Formula; System; Theory; Remark; Result
α-cristobalite SiO2(101) surface with 4.9 single silanol groups/nm²; "reaction Zn-O-H* + ZnEt2 → Zn-O-ZnEt* + C2H6 (next cycle's ligand exchange; following O-H* + ZnMe2 → O-ZnMe* + CH4 and then O-ZnMe* + H2O → O-Zn(OH)* + CH4; the grafted Zn is bonded to one O and one OH of the surface), 1.63 nm² cell"; transition-state theory on rev-vdW-DF2//r2SCAN+rVV10; "r2SCAN+rVV10 missed its lab check on barriers; a barrierless path may exist; the reference surface relaxed to a lower form"; "log10 of the rate of crossing the barrier in s⁻¹ (from the gas at 1 Torr, per free site, 100 °C) -5.7; log10 of the rate of crossing the barrier in s⁻¹ (from the gas at 1 Torr, per free site, 200 °C) -4.3; log10 of the rate of crossing the barrier in s⁻¹ (from the gas at 1 Torr, per free site, 300 °C) -3.4; log10 of the rate of crossing the barrier in s⁻¹ (from the gas at 1 Torr, per free site, 400 °C) -2.7; log10 of the rate constant of crossing the barrier in s⁻¹ (from the adsorbed state, 100 °C) -0.4; log10 of the rate constant of crossing the barrier in s⁻¹ (from the adsorbed state, 200 °C) 2.4"
clean InP(111)A-(2×2) surface; "reaction Sb(CH3)3(g) → Sb(CH3)2* + CH3* (dissociative adsorption; Sb(CH3)2 goes to the P atom and CH3 to the In atom) at two bonded surface atoms (bare In and bare P), 1.80 nm² cell"; transition-state theory on HSE06-D3(BJ)//r2SCAN+rVV10; "r2SCAN+rVV10 missed its lab check on barriers; a higher saddle may lie on the way; a spin crossing wasn't calculated; its electronic state is in doubt; the path was followed in a higher electronic state"; "log10 of the rate of crossing the barrier in s⁻¹ (from the gas at 1 Torr, per free site, 400 °C) -6.3; log10 of the rate of crossing the barrier in s⁻¹ (from the gas at 1 Torr, per free site, 550 °C) -5.0; log10 of the rate of crossing the barrier in s⁻¹ (from the gas at 1 Torr, per free site, 700 °C) -4.1; log10 of the rate constant of crossing the barrier in s⁻¹ (from the adsorbed state, 400 °C) -1.4; log10 of the rate constant of crossing the barrier in s⁻¹ (from the adsorbed state, 550 °C) 1.1; log10 of the rate constant of crossing the barrier in s⁻¹ (from the adsorbed state, 700 °C) 2.7"
clean Ge(001)-2×1; "reaction B2H6(g) → BH3* + BH3* (dissociative adsorption; the two halves go to neighbouring atoms of two dimers in one row) at whichever two nearby dimer atoms give the lowest path (bare Ge and bare Ge), 2.56 nm² cell"; transition-state theory on rev-vdW-DF2//r2SCAN+rVV10; r2SCAN+rVV10 missed its lab check on barriers; "log10 of the rate of crossing the barrier in s⁻¹ (from the gas at 1 Torr, per free site, 300 °C) -1.7; log10 of the rate of crossing the barrier in s⁻¹ (from the gas at 1 Torr, per free site, 400 °C) -1.0; log10 of the rate of crossing the barrier in s⁻¹ (from the gas at 1 Torr, per free site, 500 °C) -0.4; log10 of the rate constant of crossing the barrier in s⁻¹ (from an intermediate, 300 °C) 5.8; log10 of the rate constant of crossing the barrier in s⁻¹ (from an intermediate, 400 °C) 7.1; log10 of the rate constant of crossing the barrier in s⁻¹ (from an intermediate, 500 °C) 8.0"
Si0.5Ge0.5(100)(2×1) with two F per dimer (one on each atom); etch step F2(g) → F (on a further Ge and a further Si) + F (on the site's neighbour Si), with the surface's Ge-Si parted (the first reaction of F2 near the Ge-Si dimer bond of (*Ge)(*Si)(*SiF)GeF), at a site with one Ge that starts bonded to F at 1.75, Si at 2.40, Si at 2.47 and Ge at 2.44 Å, 1.22 nm² cell; transition-state theory on r2SCAN+rVV10; "this method missed its lab check on barriers; another bond may react more easily; one random arrangement of the alloy; the saddle may be that of another motion"; "log10 of the rate of crossing the barrier in s⁻¹ (from the gas at 1 Torr, per free site, 250 °C) 4.9; log10 of the rate of crossing the barrier in s⁻¹ (from the gas at 1 Torr, per free site, 600 °C) 4.5"
Si(111) with hydrogen termination; "reaction Si3H8(g) + H* → Si2H5* + SiH4(g) (exchange with a surface group; the molecule's Si atom gives one of its own H atoms to the leaving group, and takes the surface's) at a surface Si atom, 1.15 nm² cell"; transition-state theory on r2SCAN+rVV10; not checked against measurements; "log10 of the rate of crossing the barrier in s⁻¹ (from the gas at 1 Torr, per free site, 400 °C) -9.9; log10 of the rate of crossing the barrier in s⁻¹ (from the gas at 1 Torr, per free site, 600 °C) -7.2; log10 of the rate of crossing the barrier in s⁻¹ (from the gas at 1 Torr, per free site, 800 °C) -5.5; log10 of the rate of crossing the barrier in s⁻¹ (from the gas at 1 Torr, per free site, 1000 °C) -4.3; log10 of the rate constant of crossing the barrier in s⁻¹ (from the adsorbed state, 400 °C) -0.7; log10 of the rate constant of crossing the barrier in s⁻¹ (from the adsorbed state, 600 °C) 2.2"
amorphous HfO2 with 6.7 OH per nm²; "reaction O-AlMe2* + H2O → O-AlMe(OH)* + CH4 (co-reactant's ligand exchange; following O-H* + AlMe3 → O-AlMe2* + CH4; the grafted Al is bonded to one O and one OH of the surface), 1.19 nm² cell"; transition-state theory on rev-vdW-DF2//r2SCAN+rVV10; "r2SCAN+rVV10 missed its lab check on barriers; a higher saddle may lie on the way; one patch of a glass that a learned potential made; the barrier may be largely the molecule's release from another site"; "log10 of the rate of crossing the barrier in s⁻¹ (from the gas at 1 Torr, per free site, 100 °C) -1.9; log10 of the rate of crossing the barrier in s⁻¹ (from the gas at 1 Torr, per free site, 200 °C) -1.2; log10 of the rate of crossing the barrier in s⁻¹ (from the gas at 1 Torr, per free site, 300 °C) -0.7; log10 of the rate of crossing the barrier in s⁻¹ (from the gas at 1 Torr, per free site, 400 °C) -0.3; log10 of the rate constant of crossing the barrier in s⁻¹ (from the adsorbed state, 100 °C) 2.2; log10 of the rate constant of crossing the barrier in s⁻¹ (from the adsorbed state, 200 °C) 4.5"
(10-10)-oriented GaN functionalized with a single NH2 at every surface Ga site and a single H at every surface N site; reaction NH2* + MeOH → OMe* + NH3 (surface group's replacement), 0.99 nm² cell; transition-state theory on rev-vdW-DF2//r2SCAN+rVV10; not checked against measurements; "log10 of the rate of crossing the barrier in s⁻¹ (from the gas at 1 Torr, per free site, 100 °C) -4.6; log10 of the rate of crossing the barrier in s⁻¹ (from the gas at 1 Torr, per free site, 200 °C) -3.4; log10 of the rate of crossing the barrier in s⁻¹ (from the gas at 1 Torr, per free site, 300 °C) -2.6; log10 of the rate of crossing the barrier in s⁻¹ (from the gas at 1 Torr, per free site, 400 °C) -2.1; log10 of the rate constant of crossing the barrier in s⁻¹ (from the adsorbed state, 100 °C) -1.5; log10 of the rate constant of crossing the barrier in s⁻¹ (from the adsorbed state, 200 °C) 1.3"
OH/NH-terminated β-Si3N4(0001) (6.0 OH/nm², 6.0 NH/nm²); etch step (*N)2(*NH)SiF + HF(g) → (*N)(*NH)SiF2 + *NH (HF breaking the Si-N back bond (to *N), with a neighbouring group of the surface as the proton's relay), 1.50 nm² cell; transition-state theory on HSE06-D3(BJ)//r2SCAN+rVV10; "r2SCAN+rVV10 missed its lab check on barriers; a higher saddle may lie on the way; a lower path may exist; the surface is metastable, as it has a lower form"; "log10 of the rate of crossing the barrier in s⁻¹ (from the gas at 1 Torr, per free site, 25 °C) -27.8; log10 of the rate of crossing the barrier in s⁻¹ (from the gas at 1 Torr, per free site, 250 °C) -14.7; log10 of the rate of crossing the barrier in s⁻¹ (from the gas at 1 Torr, per free site, 600 °C) -7.7; log10 of the rate constant of crossing the barrier in s⁻¹ (from the adsorbed state, 25 °C) -26.6; log10 of the rate constant of crossing the barrier in s⁻¹ (from the adsorbed state, 250 °C) -9.7; log10 of the rate constant of crossing the barrier in s⁻¹ (from the adsorbed state, 600 °C) -0.8"
uncovered monoclinic WO3 (001); etch step SF4(g) → F (on 1 W) + SF3 (on 1 O) (SF4 breaking its S-F bond), 1.08 nm² cell; transition-state theory on ωB97M-V//r2SCAN+rVV10; "not checked against measurements; a higher saddle may lie on the way"; "log10 of the rate of crossing the barrier in s⁻¹ (from the gas at 1 Torr, per free site, 250 °C) -6.3; log10 of the rate of crossing the barrier in s⁻¹ (from the gas at 1 Torr, per free site, 600 °C) -3.5; log10 of the rate constant of crossing the barrier in s⁻¹ (from the adsorbed state, 25 °C) -13.9; log10 of the rate constant of crossing the barrier in s⁻¹ (from the adsorbed state, 250 °C) -2.7; log10 of the rate constant of crossing the barrier in s⁻¹ (from the adsorbed state, 600 °C) 3.3"
NH-terminated TiN(111) with NH at every N site of the next layer; reaction N-H* + BCl3 → N-BCl2* + HCl (first ligand exchange), 0.93 nm² cell; transition-state theory on r2SCAN+rVV10; this method missed its lab check on barriers; "log10 of the rate of crossing the barrier in s⁻¹ (from the gas at 1 Torr, per free site, 200 °C) 2.3; log10 of the rate of crossing the barrier in s⁻¹ (from the gas at 1 Torr, per free site, 300 °C) 2.2; log10 of the rate of crossing the barrier in s⁻¹ (from the gas at 1 Torr, per free site, 400 °C) 2.2; log10 of the rate constant of crossing the barrier in s⁻¹ (from the adsorbed state, 100 °C) 4.1; log10 of the rate constant of crossing the barrier in s⁻¹ (from the adsorbed state, 200 °C) 6.0; log10 of the rate constant of crossing the barrier in s⁻¹ (from the adsorbed state, 300 °C) 7.3"